r2SCAN+rVV10 run on rhombohedral WPtNi2Al4 intermetallic (R3m, no. 160) finished: DOS within ~0.2 eV of EF = 0.515 states/eV per atom
HSE06 run on tetragonal gold manganese antimonide Au5Mn2Sb (I4/mmm, no. 139) finished: DOS within ~0.2 eV of EF = 0.320 states/eV per atom, highest spin magnetic moment among all atomic sites = 4.510 μ_B
r2SCAN run on AlZr4In5 (P4/mmm) finished: DOS within ~0.2 eV of EF = 0.540 states/eV per atom
HSEsol run on monoclinic Cu3Rh2PtNi2 intermetallic (Cm, no. 8) finished: DOS within ~0.2 eV of EF = 0.353 states/eV per atom, near-EF spin polarization = -36.33 %, highest spin magnetic moment among all atomic sites = 1.178 μ_B
r2SCAN run on hexagonal Ti4CdC2As (P-6m2, no. 187), using the Hf4CdC2As cell parameters finished: DOS within ~0.2 eV of EF = 0.709 states/eV per atom
r2SCAN run on orthorhombic La2Ru3Pd4 intermetallic (Fmmm, no. 69) finished: DOS within ~0.2 eV of EF = 0.719 states/eV per atom
r2SCAN run on orthorhombic iron boride FeB2 (Pmmn, no. 59), using the RuB2 cell parameters finished: DOS within ~0.2 eV of EF = 0.304 states/eV per atom
PBEsol run on tetragonal ordered Sn0.2Si0.8 (I-4m2, no. 119), using the GeSi4 cell parameters finished: DOS within ~0.2 eV of EF = 0.044 states/eV per atom
PBEsol run on tetragonal nickel copper phosphide Ni5CuP (P4/mmm, no. 123), using the Pt5CuP cell parameters finished: DOS within ~0.2 eV of EF = 1.577 states/eV per atom, near-EF spin polarization = -18.15 %, highest spin magnetic moment among all atomic sites = 0.163 μ_B
PBEsol run on tetragonal rhodium palladium nickel germanide RhPdNi2Ge2 (P4mm, no. 99) finished: DOS within ~0.2 eV of EF = 0.393 states/eV per atom
r2SCAN run on hexagonal PdNi7 intermetallic (P-6m2, no. 187) finished: DOS within ~0.2 eV of EF = 1.442 states/eV per atom, near-EF spin polarization = -79.65 %, highest spin magnetic moment among all atomic sites = 0.801 μ_B
r2SCAN run on tetragonal Zr5W3 intermetallic (P4/mmm, no. 123), using the Ta5W3 cell parameters finished: DOS within ~0.2 eV of EF = 1.312 states/eV per atom